With r²SCAN, we obtain for orthorhombic FeSc6Zn5(001) surface (Immm) (6.9 Å film) a calculated bandgap of 0.00 eV. Calculations on tetragonal SSbSc (P4/nmm) with HSE (remark: doubtful) yield a calculated bandgap of 0.45 eV. Calculations on trigonal MoTe4V (P-3m1) with rVV10 (remark: doubtful: the moment doesn't fit the electron count, so bands are partly filled on this k-mesh) yield a largest on-site spin moment of 1.033 Bohr magnetons. Calculations on monoclinic BaO12Ru2SrTe2 (C2) with HSE yield a mean atomic volume of 14.7 Å^3/atom. With r2SCANh, we obtain for H_i^{0} in rhombohedral Cd5HgSSe5 (R3) (24-atom cell) a calculated maximum gap around the Fermi energy of 0.823 eV and a calculated highest occupied to lowest unoccupied eigenvalue gap of 0.000 eV. Calculations on tetragonal FeNb2Pd(110) surface (P4/mmm) (4.0 Å film) with HSE (remark: doubtful: it includes the strain energy of another functional's geometry) yield a specific surface energy of 2.26 J/m². With HSE, we obtain for tetragonal GaRuScZr(110) surface (P4mm) (6.9 Å film) a calculated bandgap of 0.00 eV. Calculations on a sheet of InGa3TeSe3 (Cm) (1 layer) with SCAN+rVV10 (remark: doubtful) yield an electron affinity (EA) of 4.17 eV.